Si2H6* + Br* ⟶ SiH3SiH2* + HBr* over the Si-terminated tetragonal-phase WSi2(112) slab precovered with 6.4 Br atoms per nm², cell cross-section 1.24 nm^2 | optB88-vdW//rev-vdW-DF2 (remark: the same calculation in rev-vdW-DF2 missed its lab check on clean surfaces' barriers; the layer has a lower arrangement that the search missed; the surface itself rearranges; the layer rearranges into a higher form than its reference, and a lower one may exist) | change in apparent activation energy relative to the clean surface, both measured from the gas phase: 1.45 eV
CH on N-precovered Ir(111) (3.9 N/nm²), cell cross-section 1.03 nm^2 | rev-vdW-DF2 (remark: this method missed its lab check on clean surfaces) | reaction energy of formation from gaseous CH4 and gaseous H2: 0.85 eV | E_ads − E_ads(clean surface), positive if weaker: 0.44 eV
antipolar Pbca phase of HfO2 with Y substituted on 12.5% of the cation sites and 3.12% of the O sites vacant for charge compensation, on a (111) polar-phase template at +2% epitaxial strain, in its own energetically favored orientation, one Hf28Y4O62 quasirandom configuration | GGA-PBEsol (remark: not checked against measurements) | shortest lattice parameter of the pseudocubic cell: 5.089 Å | intermediate axis length of the pseudocubic unit cell: 5.145 Å | longest pseudocubic axis: 5.253 Å
α-cristobalite SiO2(101) with 4.9 single silanols per nm², band of the O-H stretch of weakly hydrogen-bonded OH bonded to Si (the higher in wavenumber of 2 such; one mode per cell) at the reacting site before the step Ga-O-H* + HfCl4 → Ga-O-HfCl3* + HCl (earlier: GaMe3 binds at O-H and loses Me as CH4, then H2O replaces the grafted group's Me with OH, releasing CH4 (twice)), 1.6 nm² cell | rev-vdW-DF2 | average bond length for the stretching mode: 0.976 Å
dissociation of adsorbed HI into adsorbed H and I on Mo(110) with 1.8 preadsorbed CH2CHCHCH2 per nm², cell cross-section 1.12 nm^2 | rev-vdW-DF2 (remark: the layer has a lower arrangement that the search missed; the saddle is mainly another motion than the bond's breaking) | length of the breaking I-H bond in the transition state: 1.78 Å | TS imaginary mode frequency with a frozen slab (absolute value): 40 cm-1 | transition-state net Bader charge of the adsorbate: -0.21 e | ZPE difference between transition state and initial state: -0.01 eV
reaction Si3H8* → SiH3SiH2SiH2* + H* on Si-terminated NiSi2(111) precovered with 7.8 CO per nm², cell cross-section 1.15 nm^2 | r2SCAN+rVV10//rev-vdW-DF2 (remark: the same calculation in rev-vdW-DF2 missed its lab check on clean surfaces' barriers; the layer has a lower arrangement that the search missed; the surface itself rearranges; counts from the reactant's rearranged layer; the top may be too high, as its layer is in a higher form than the reactant's; the layer is metastable; it binds differently on the clean surface) | change in apparent activation energy relative to the clean surface, both measured from the gas phase: -0.03 eV
SiH2Cl2* dissociation to SiH2Cl* and Cl* on CH3-precovered (10.3 nm⁻²), Si-terminated C54-TiSi2(111), cell cross-section 1.36 nm^2 | harmonic transition-state theory on RPBE//rev-vdW-DF2 (remark: the surface itself rearranges; the layer rearranges into a higher form than its reference, and a lower one may exist; an adsorbed state may be short-lived; the layer has a lower arrangement that the search missed; the layer rearranges into a lower form than its reference; may include a further rebuilding of the surface; the barrier may be too low, as DFT didn't follow the whole path; may be too fast, as any rise to the separated fragments isn't counted) | log10 of the reverse reaction rate per site in s⁻¹ at unit coverages and 300 °C: 2.4
a-In–Ga–Zn–O with cation ratio In:Ga:Zn = 1:1:4, Zn atom (bonded to 4 O; to 5 O without the defect; 2.28 Å from the defect) at an O vacancy (charge +2; the missing O was bonded to 1 In, 1 Ga and 2 Zn; nearest metals Zn at 2.1 Å, Zn at 2.3 Å, Ga at 2.3 Å, In at 2.6 Å and Ga at 2.9 Å) | r²SCAN (remark: not checked against measurements; a learned potential made the glass; without the cell's charged background, about 0.2 eV higher per unit of positive charge; with the core hole its sign may differ) | initial-state contribution to the Zn 1s binding energy shift from the average over Zn atoms in the defect-free film: 0.51 eV | initial-state Zn 1s core-level binding energy shift relative to the same atom in the defect-free structure: 0.40 eV
baddeleyite-type HfO2, (H_{i} + Y_{Hf}) complex, charge -1, spin 1/2, about C1 symmetry, nucleus: Hf with 7 O at 2.04 to 2.26 Å, 5.64 Å from the atom with the most spin | PBEsol on HSE06 geometries (remark: this charge is never the stable one) | spin density integrated over the atom's Voronoi cell: 0.013 electrons
H-terminated Ge(110) (one H per surface Ge atom), etch step (*Ge)(*GeH)2GeBr + HF(g) → (*Ge)(*GeH)GeBrF + *GeH2 (HF breaking the Ge-Ge chain bond), supercell cross-section 1.36 nm² | HSE06-D3(BJ)//r2SCAN+rVV10 (remark: its k-points omit Γ, so the gap may be too wide) | calculated pre-reaction bandgap of the thin slab with surface states: 2.46 eV | highest occupied level of the slab relative to the vacuum level before reaction: -5.37 eV | pre-reaction lowest unoccupied energy level of the slab with respect to vacuum: -2.92 eV | calculated transition-state bandgap of the thin slab with surface states: 1.85 eV | calculated bandgap of the thin slab with surface states in the adsorbed-product configuration: 2.19 eV
slab model of the orthorhombic Pca21 Hf0.5Zr0.5O2 (111) surface (free-standing, 5 cation layers), polar c axis, alternating Hf/Zr planes, 2 × (O → NH) per 45 Å² surface cell on each side | one-shot HSE06 on r2SCAN+rVV10 orbitals and geometries (remark: not checked against measurements; sensitive to the arrangement of H; the k-mesh can miss a band edge) | electron affinity (EA) based on the bulk conduction band edge, on the face with negative polarisation charge: 1.68 eV
β-Si3N4(0001) with 6.0 NH2 and 6.0 NH per nm², then modified (added HF: 1.3 per nm²), recoil ejection of NH3 from the surface, kick along the outward normal to the group NH3 as a whole, which has no covalent bonds to the surface and whose N lies 0.64 Å below the highest atom, 1.50 nm² cell at 0 K | PBEsol on r2SCAN geometries (remark: not checked against measurements) | rigid separation energy of neutral NH3 from the surface (no atoms relaxed): 0.44 eV
Si(100)-(2×1) with 0.5 ML OH and 0.5 ML H (one of each on every dimer, OH all on one side of the row), band of the Hf-N stretch of N bonded to two C and Hf (3 modes per cell) at the reacting site after the step O-H* + Hf(NEtMe)4 → O-Hf(NEtMe)3* + HNEtMe, supercell cross-section 1.2 nm² | GGA-PBEsol (remark: not checked against measurements; the product may have lower forms) | surface-normal component of the infrared intensity per cell: 3.0 km/mol
amorphous In2O3, O atom (of a hydroxyl; neighbours In at 2.19 Å (which has 6 O), In at 2.27 Å (6 O), In at 2.29 Å (5 O); H at 0.973 Å; 0.97 Å from the defect) at interstitial H (charge -1; as a hydroxyl; nearest metals In at 2.6 Å, In at 2.7 Å, In at 2.7 Å, In at 2.9 Å and In at 3.5 Å) | HSE06 on r2SCAN geometries (remark: such values missed their lab check; a learned potential made the glass; it may ionize in a larger cell; metals trap two of the electrons, and in HSE06 such forms are almost never as stable as charge +1; includes a lasting rearrangement of the glass) | ¹⁷O quadrupole coupling C_Q (eQV_zz/h): -5.63 MHz | ηQ: 0.19
amorphous Zr2Al2O7, reaction Al-O + H2 → Al-H + H-O of one molecule with one Al-O bond, at one 1.73 Å bond picked as typical, with the attacked Al bonded to 4 O, and the leaving O to 2 Al and 1 Zr at angles of 117° and 130° to the bond | r2SCAN on r2SCAN+rVV10 geometries (remark: the same calculation in r2SCAN+rVV10 missed its lab check on reaction energies; a learned potential made the glass; the search is unsure in glasses with a metal; the attacked bond doesn't fully break) | energy of reaction from the separated gas molecule and glass, negative when energetically favored: 1.32 eV
a-InZnO (In:Zn = 1:2), In atom (bonded to 4 O; to 5 O without the defect; 2.41 Å from the defect) at an O vacancy holding two H (charge 0; as two H on metals; the missing O was bonded to 2 In and 1 Zn; nearest metals Zn at 1.8 Å, In at 1.9 Å, In at 2.4 Å, In at 3.1 Å and Zn at 3.6 Å) | r²SCAN (remark: not checked against measurements; a learned potential made the glass; with the core hole its sign may differ) | initial-state contribution to the In 1s binding energy shift from the average over In atoms in the defect-free film: 0.69 eV | initial-state In 1s core-level binding energy shift relative to the same atom in the defect-free structure: 0.67 eV